DFT results

Within GGA-PBE, a Zr_Lu center in Cu5Lu [No. 119] (under -2% of biaxial strain in the (001) plane, 1 in 4) is found to have a density of states N(E) averaged over approximately EF ± 0.4 eV of 0.447 states/eV per atom.
A neutral Si interstitial in Co4NiSi10 [C2/m] (45-atom cell) was studied in GGA-PBE, where its density of states N(E) averaged over approximately EF ± 0.4 eV equals 0.232 states/eV per atom.
A V_Mn (q = 0) center in pyrolusite (MnO2) (24-atom cell) was studied in LAK, where its density of states N(E) averaged over approximately EF ± 0.4 eV equals 0.445 states/eV per atom, its spin polarisation near the Fermi level equals -25.16 %, its total magnetic moment per cell equals 4.334 μ_B and its maximum local spin moment equals 2.683 μ_B.
V2CoNiSiGe [I212121] was studied in GGA-PBE (remark: doubtful), where its density of states N(E) averaged over approximately EF ± 0.4 eV equals 0.718 states/eV per atom and its spin polarisation near the Fermi level equals 52.00 %.
Cd3Ni3S4 [No. 6] was studied in optB88-vdW (remark: doubtful), where its density of states N(E) averaged over approximately EF ± 0.4 eV equals 0.355 states/eV per atom.
Within GGA-PBEsol, a P_C center in NaCl-type HfC (1 in 16) is found to have a density of states N(E) averaged over approximately EF ± 0.4 eV of 0.156 states/eV per atom.
Sc2LaS3 [No. 71] was studied in GGA-PBE, where its density of states N(E) averaged over approximately EF ± 0.4 eV equals 0.546 states/eV per atom and its ΔE_mix vs. Fm-3m LaS and Fm-3m ScS equals 89.19 meV/atom.
A V_Ge (q = 0) center in GeSi7 [No. 146] (32-atom cell) was studied in GGA-PBEsol, where its density of states N(E) averaged over approximately EF ± 0.4 eV equals 0.186 states/eV per atom.
Ag3Au5Zn8 [Pm-3m] was studied in GGA-PBEsol (remark: doubtful), where its density of states N(E) averaged over approximately EF ± 0.4 eV equals 0.233 states/eV per atom.
Within GGA-PBEsol, RuRhAl2 [P4/mmm] (remark: doubtful) is found to have a density of states N(E) averaged over approximately EF ± 0.4 eV of 0.401 states/eV per atom.
A neutral Ti vacancy in HfTiSe4 [P-3m1] (24-atom cell) was studied in r2SCAN+D3(BJ), where its density of states N(E) averaged over approximately EF ± 0.4 eV equals 0.358 states/eV per atom.
A S_C center (next to 6 Ta) in TiTa2C3 [No. 164] (1 in 12) was studied in GGA-PBEsol, where its density of states N(E) averaged over approximately EF ± 0.4 eV equals 0.329 states/eV per atom.